Simulation summary

With the study of doping limits (r2SCAN, against HSE06's band edges), we obtain for Zn2ZrTiN4 [Pc] an E_CBM − E_pin for n-type doping of 0.64 eV, a p-type doping limit above the VBM of 1.69 eV and a lower of the two doping limits, each measured into the gap from its band edge of 0.64 eV.